| crystal | symmetry | system | functional | formation energy with Fermi level at valence band top (charge +1) [eV] | formation energy with Fermi level at valence band top (charge -1) [eV] |
|---|---|---|---|---|---|
| 4H-germanium | P6₃/mmc, no. 194 | N substitutional (NGe), Wyckoff position 4f (1/3, 2/3, 0.16), most favorable growth conditions for the defect | r2SCAN with HSE06 band edges | 3.35 | 3.63 |